{"compound": "ordered CsBa0.5Ca0.5Sb", "space_group": "P4/nmm", "method": "r2SCAN+rVV10", "theoretical density [g/cm3]": 4.08, "energy relative to the most stable decomposition products [meV/atom]": 39, "cohesive energy (E_coh) [eV/atom]": 2.92}
{"compound": "Lu2CTe", "space_group": "P63/mmc", "method": "r²SCAN", "theoretical density [g/cm3]": 9.88, "cohesive energy (E_coh) [eV/atom]": 5.70, "density of states at the Fermi level [per eV per atom]": 0.12}